* hydroxylated monoclinic ZrO2(-111), with 4.5 bridging OH per nm², F atom (bonded to Xe, and to Zr of the surface) of intact adsorbed XeF2, coverage 0.75 per nm²: PBEsol ΔSCF on r2SCAN+rVV10 geometries (remark: its lab check passed, but had no case like this; at best metastable, as a reacted form is lower; less sure, as electrons probably drifted into a level that the hole pulls down) F 1s BE (vs. E_vac of the adsorbate-free surface, one-point calibration to experiment) 689.93 eV
* amorphous InGaZnO4 with an amorphous SiO2 overlayer (model #2), added F atom (bonded to 2 Zn at 2.07 to 2.13 Å with an angle of 142°; 4.1 Å into the amorphous InGaZnO4 from the interface) at C on O's site with added F (charge +5; 4.4 Å into the amorphous InGaZnO4 from the interface) in a stack: PBEsol ΔSCF on HSE06 geometries (remark: atoms' shifts narrowly missed their lab check; one small model of the interface; includes a wider rearrangement of the stack; an unsure alignment; atoms move off their sites) XPS binding energy of F 1s from the valence-band edge of amorphous InGaZnO4, with single-line calibration to experiment 683.37 eV
* TiN(111) slab capped by a complete layer of NH in place of the next N plane, F atom (in F4S, which has no bond to the surface; bonded to S; one of 2 alike) of reacted SF6 (split into F4S (with no bond to the surface) and 2 × F (on Ti)), at a coverage of 1.08/nm²: PBEsol ΔSCF on r2SCAN+rVV10 geometries (remark: its lab check passed, but had no case like this; an idealized termination; other products may be lower; a charge-transfer final state, so the main line may lie higher) E_B(F 1s) (E_F = 0, calibrated to one experimental line) 687.49 eV
* bare cubic TaN(100), distorted, F atom (bonded to C, and to Ta of the surface) of intact adsorbed hexafluorobutadiene, coverage 0.65 per nm²: r2SCAN ΔSCF on r2SCAN+rVV10 geometries (remark: its lab check passed, but had no case like this; the thin slab distorts; the surface is metastable, as it has a lower form; the slab is probably too thin, so it may be 0.4 eV off; at best metastable, as a reacted form is lower) E_B(F 1s) (E_F = 0, calibrated to one experimental line) 686.58 eV
* bare Cu2O(111) surface, F atom (in C2F3O2; bonded to C; one of 3 alike) of reacted CF3COOH (split into C2F3O2 (on Cu) and H (on O)), at a coverage of 0.81/nm²: PBEsol ΔSCF on r2SCAN+rVV10 geometries (remark: its lab check passed, but had no case like this; another termination may be more stable; the surface is metastable, as it has a lower form; includes a rearrangement of the slab; other products may be lower; less sure, as electrons probably drifted into a level that the hole pulls down) F 1s BE (vs. E_vac of the adsorbate-free surface, one-point calibration to experiment) 692.81 eV
* fluorinated monoclinic HfO2(-111), with 18.3 F per nm², F atom (bonded to Mo; F-Mo 1.82 Å; one of 4 alike) of intact adsorbed MoF6, coverage 0.76 per nm²: PBEsol ΔSCF on r2SCAN+rVV10 geometries (remark: its lab check passed, but had no case like this; the surface is metastable, as it has a lower form; a bond of the surface opens; less sure, as electrons probably drifted into a level that the hole pulls down) F 1s BE (vs. E_vac of the adsorbate-free surface, one-point calibration to experiment) 692.95 eV
* rutile SnO2(110) fluorinated to 4.7 bridging and 4.7 terminal F atoms nm⁻², surface F atom (bonded to Sn, and to Mo of the adsorbate; level with the adsorbate-free surface's top heavy atom) beside reacted MoO2Cl2 (turned into Cl2FMoO2 (with F from the slab, on F and Sn)), at a coverage of 0.78/nm²: HSE06 ΔSCF on r2SCAN+rVV10 geometries (remark: its lab check passed, but had no case like this; other products may be lower) F 1s BE (vs. E_vac of the adsorbate-free surface, one-point calibration to experiment) 691.57 eV
* Ge(100)-(2×1), with one OH and one H on each dimer, and every OH on the same side of the row, F atom (bonded to Ge of the surface) of reacted NF3 (split into F2N (on Ge) and F (on Ge)), coverage 0.78 per nm²: r2SCAN ΔSCF on r2SCAN+rVV10 geometries (remark: other products may be lower) F 1s BE (vs. E_vac of the adsorbate-free surface, one-point calibration to experiment) 689.04 eV
* bare GaN(10-10), F atom (bonded to W, and to Ga of the surface; F-W 2.17 Å, F-surface Ga 1.92 Å) of intact adsorbed WF6, coverage 1.01 per nm²: PBEsol ΔSCF on r2SCAN+rVV10 geometries (remark: its lab check passed, but had no case like this; partly dissociated, with a bond stretched by over 18%) F 1s BE (vs. E_vac of the adsorbate-free surface, one-point calibration to experiment) 690.01 eV
* bare Pd(111) slab, F atom (bonded to 3 Pd of the surface) of reacted NF3 (split into F2N (on Pd) and F (on Pd)), at a coverage of 0.95/nm²: r2SCAN ΔSCF on r2SCAN+rVV10 geometries (remark: its lab check passed, but had no case like this; other products may be lower) E_B(F 1s) (E_F = 0, calibrated to one experimental line) 682.01 eV
* bare MgO(100) surface, F atom (bonded to Mg of the surface; one of 2 alike) of reacted NF3 (split into FN (on Mg and O) and 2 × F (on Mg)), at a coverage of 0.71/nm²: PBEsol ΔSCF on r2SCAN+rVV10 geometries (remark: its lab check passed, but had no case like this; other products may be lower; less sure, as electrons probably drifted into a level that the hole pulls down) F 1s BE (vs. E_vac of the adsorbate-free surface, one-point calibration to experiment) 686.96 eV
* Si0.5Ge0.5(100) surface with OH bound to the Si atom and H to the Ge atom of each dimer, on alternating sides of the row, F atom (in F2N; bonded to N; accepting an H bond from O; one of 2 alike) of reacted NF3 (split into F2N (on Ge) and F (on Si)), at a coverage of 0.82/nm²: HSE06 ΔSCF on r2SCAN+rVV10 geometries (remark: one random arrangement of the alloy; other products may be lower; less sure, as electrons probably drifted into a level that the hole pulls down) F 1s BE (vs. E_vac of the adsorbate-free surface, one-point calibration to experiment) 690.32 eV
* bare Cu(111) slab, F atom (bonded to Sn, and to Cu of the surface; one of 3 alike) of intact adsorbed SnF4, at a coverage of 1.14/nm²: PBEsol ΔSCF on r2SCAN+rVV10 geometries (remark: its lab check passed, but had no case like this; partly dissociated, with a bond stretched by over 18%) E_B(F 1s) (E_F = 0, calibrated to one experimental line) 683.63 eV
* 4H-SiC(0001), with one OH on each top Si atom, F atom (in F5W; bonded to W; accepting an H bond from O; one of 4 alike) of the adsorbed product of the step O-H* + WF6 → O-WF5* + HF, coverage 1.02 per nm²: HSE06 ΔSCF on r2SCAN+rVV10 geometries (remark: its lab check passed, but had no case like this; an idealized termination; the product may have lower forms; less sure, as electrons probably drifted into a level that the hole pulls down) F 1s BE (vs. E_vac of the adsorbate-free surface, one-point calibration to experiment) 690.92 eV
* clean C54-TiSi2(001), F atom (bonded to Ti; one of 2 alike) of intact adsorbed TiF4, at a coverage of 0.64/nm²: RPBE ΔSCF on r2SCAN+rVV10 geometries (remark: its lab check passed, but had no case like this; the thin slab distorts; the surface is metastable, as it has a lower form) E_B(F 1s) (E_F = 0, calibrated to one experimental line) 683.92 eV
* Si(100)-(2×1), with one NH2 and one H on each dimer, and every NH2 on the same side of the row, F atom (bonded to Cl; accepting an H bond from N; one of 3 alike) of intact adsorbed ClF3, coverage 0.85 per nm²: HSE06 ΔSCF on r2SCAN+rVV10 geometries (remark: at best metastable, as a reacted form is lower; less sure, as electrons probably drifted into a level that the hole pulls down) F 1s BE (vs. E_vac of the adsorbate-free surface, one-point calibration to experiment) 688.12 eV
* HfO2 on SiO2 on Si(001) (model 2), added F atom (bonded to 1 Si at 1.60 Å; 0.7 Å into the amorphous SiO2 from the Si/SiO2 interface at the channel's upper face) at a Si dangling bond (backed by two Si and one O) with added F (charge 0; 0.1 Å into the amorphous SiO2 from the Si/SiO2 interface at the channel's upper face) in a stack: PBEsol ΔSCF on HSE06 geometries (remark: atoms' shifts narrowly missed their lab check; one small model of the interface) F 1s BE (vs. Si VBM, calibrated to one measured peak) 685.85 eV
* hydroxylated anatase TiO2(001), with 4.7 terminal OH per nm², F atom (bonded to Mo, and to Ti of the surface; F-Mo 2.06 Å, F-surface Ti 2.07 Å) of intact adsorbed MoF6, coverage 0.78 per nm²: PBEsol ΔSCF on r2SCAN+rVV10 geometries (remark: its lab check passed, but had no case like this; the real surface's full reconstruction is left out; at best metastable, as a reacted form is lower) F 1s BE (vs. E_vac of the adsorbate-free surface, one-point calibration to experiment) 690.50 eV
* bare bixbyite In2O3(111), F atom (bonded to 2 In of the surface) of reacted XeF2 (split into FXe (on O) and F (on In)), coverage 0.56 per nm²: r2SCAN ΔSCF on r2SCAN+rVV10 geometries (remark: its lab check passed, but had no case like this; other products may be lower) F 1s BE (vs. E_vac of the adsorbate-free surface, one-point calibration to experiment) 688.65 eV
* bare β-Si3N4(0001), F atom (bonded to Si of the surface; F-surface Si 1.58 Å) of reacted SF6 (split into F2S (on N) and 4 × F (on Si)), coverage 0.67 per nm²: HSE06 ΔSCF on r2SCAN+rVV10 geometries (remark: its lab check passed, but had no case like this; the surface is metastable, as it has a lower form; other products may be lower) F 1s BE (vs. E_vac of the adsorbate-free surface, one-point calibration to experiment) 691.14 eV
* bare hexagonal La2O3(0001) surface, F atom (bonded to C; one of 5 alike) of intact adsorbed hexafluoroacetylacetone (enol), at a coverage of 0.83/nm²: PBEsol ΔSCF on r2SCAN+rVV10 geometries (remark: its lab check passed, but had no case like this; a little less sure, as it converged slowly) F 1s BE (vs. E_vac of the adsorbate-free surface, one-point calibration to experiment) 692.62 eV
* orthorhombic Hf0.5Zr0.5O2 between TiN(111) electrodes with 5.6 more O per nm², added F atom (bonded to 3 Hf at 2.14 to 2.65 Å and 1 Ti at 2.56 Å; 2.4 Å into the orthorhombic Hf0.5Zr0.5O2 from the electrode's outer plane that the polarization points towards) at interstitial F (2.4 Å into the orthorhombic Hf0.5Zr0.5O2 from the electrode's outer plane that the polarization points towards) in a stack: LAK ΔSCF on r2SCAN geometries (remark: atoms' shifts narrowly missed their lab check; one small model of the interface; the oxide has a head-to-head domain wall; the oxide's binding energies are probably too high) F 1s core-electron binding energy (CEBE) from the Fermi level, with one-line calibration to experiment 686.17 eV
* fluorinated wurtzite ZnO(10-10) with 11.9 F per nm², F atom (bonded to 2 Zn of the surface) of reacted MoF6 (split into F5MoO (with O from the slab, on Zn) and F (on Zn)), at a coverage of 0.75/nm²: HSE06 ΔSCF on r2SCAN+rVV10 geometries (remark: its lab check passed, but had no case like this; the surface is metastable, as it has a lower form; other products may be lower) F 1s BE (vs. E_vac of the adsorbate-free surface, one-point calibration to experiment) 691.95 eV
* W(110) with one threefold-site O atom per two top-layer W atoms (2×1 periodicity), F atom (in F5Mo; bonded to Mo, and to W of the surface; one of 2 alike) of reacted MoF6 (split into F5Mo (on O and W) and F (on W)), at a coverage of 0.88/nm²: r2SCAN ΔSCF on r2SCAN+rVV10 geometries (remark: its lab check passed, but had no case like this; other products may be lower) E_B(F 1s) (E_F = 0, calibrated to one experimental line) 684.51 eV
* hydroxylated α-cristobalite SiO2(101) (single silanols, 4.9 OH/nm²), F atom (in F4H3N2W; bonded to W; accepting an H bond from O; one of 3 alike) of the adsorbed product of the step O-WF5* + N2H4 → O-WF4(NHNH2)* + HF (earlier: WF6 binds at O-H and loses F as HF), at a coverage of 0.61/nm²: HSE06 ΔSCF on r2SCAN+rVV10 geometries (remark: its lab check passed, but had no case like this; the product may have lower forms) F 1s BE (vs. E_vac of the adsorbate-free surface, one-point calibration to experiment) 690.90 eV
* non-crystalline Al2O3 layer over a non-crystalline InGaZnO4 underlayer, added F atom (bonded to 2 Al at 1.89 to 1.90 Å and 1 In at 2.40 Å; 0.7 Å into the amorphous Al2O3 from the interface) at an O vacancy with added 2 F (charge 0; 0.5 Å into the amorphous Al2O3 from the interface) in a stack: r2SCAN ΔSCF on HSE06 geometries (remark: atoms' shifts narrowly missed their lab check; one small model of the interface; includes a wider rearrangement of the stack; atoms move off their sites) core-level F 1s binding energy (on a scale that puts the mean O 1s line of the amorphous Al2O3 at 531 eV, calibrated to one measured line of each element) 686.21 eV
* non-crystalline Al2O3 carrying 7.2 OH per nm² of surface, F atom (in F5W; bonded to W) of the adsorbed product of the step O-H* + WF6 → O-WF5* + HF, at a coverage of 0.90/nm²: HSE06 ΔSCF on r2SCAN+rVV10 geometries (remark: its lab check passed, but had no case like this; one small patch, and a learned potential made the glass; the surface is metastable, as it has a lower form; the product may have lower forms; less sure, as electrons probably drifted into a level that the hole pulls down) F 1s BE (vs. E_vac of the adsorbate-free surface, one-point calibration to experiment) 690.41 eV
* bare AlN(10-10), F atom (bonded to B, and to Al of the surface; one of 2 alike) of intact adsorbed BF3, coverage 1.08 per nm²: PBEsol ΔSCF on r2SCAN+rVV10 geometries (remark: its lab check passed, but had no case like this; at best metastable, as a reacted form is lower; a bond of the surface opens) F 1s BE (vs. E_vac of the adsorbate-free surface, one-point calibration to experiment) 692.00 eV
* amorphous Al2O3 on amorphous InGaZn4O7, added F atom (bonded to 1 Al at 1.84 Å and 2 Zn at 2.07 to 2.21 Å; 0.3 Å into the amorphous Al2O3 from the interface) at an O vacancy with added F (charge +1; 0.3 Å into the amorphous Al2O3 from the interface) in a stack: HSE06 ΔSCF (remark: atoms' shifts narrowly missed their lab check; one small model of the interface) core-level F 1s binding energy (on a scale that puts the mean O 1s line of the amorphous Al2O3 at 531 eV, calibrated to one measured line of each element) 686.27 eV
* Al2O3/In0.5Ga0.5As(110) interface, added F atom (bonded to 1 Ga at 1.92 Å; 2.9 Å into the In0.5Ga0.5As from the interface) at an As dangling bond (backed by two Ga and one In) with added F (charge -2; 1.7 Å into the In0.5Ga0.5As from the interface) in a stack: PBEsol ΔSCF on HSE06 geometries (remark: atoms' shifts narrowly missed their lab check; one small model of the interface; the alloy is an ordered stand-in; the passivant doesn't stay bonded at the defect; the defect has rebonded away from its first site) F 1s core-level energy below the In0.5Ga0.5As valence band maximum, with one-point calibration to experiment 683.34 eV
* Ir(111)-(2×2) with 0.25 ML of O in fcc sites, F atom (bonded to C; one of 2 alike) of intact adsorbed CF3, at a coverage of 0.98/nm²: RPBE ΔSCF on r2SCAN+rVV10 geometries (remark: its lab check passed, but had no case like this; a bond of the surface opens) E_B(F 1s) (E_F = 0, calibrated to one experimental line) 686.70 eV
* pristine β-Ga2O3(010), F atom (in C4F5; bonded to C; F-C 1.30 Å) of reacted hexafluorobutadiene (split into F (on Ga) and C4F5 (on Ga and O)), at a coverage of 0.73/nm²: r2SCAN ΔSCF on r2SCAN+rVV10 geometries (remark: its lab check passed, but had no case like this; the surface is metastable, as it has a lower form; other products may be lower) F 1s BE (vs. E_vac of the adsorbate-free surface, one-point calibration to experiment) 693.31 eV